First-principles data

crystal; space group; system; method; remark; result
Tb6HgSe4; Cmcm; neutral Se vacancy, Se-rich; r2SCAN+rVV10; -; ΔEf 4.52 eV
elpasolite Cs₂NaGdCl₆; -; -; DFT (r2SCAN); the magnetic order is undecided; magnetic moment 0.70 μB/atom
ScAsO₃; R3m; -; a search for hops corrected in HSE06 (with a learned potential, which alone relaxed some or all structures); -; HSE06-calculated migration energy Em of Cu_i along the easiest route 0.76 eV
TiNb₅C₅; Cm; -; DFT (r2SCAN); -; computed bandgap energy 0.00 eV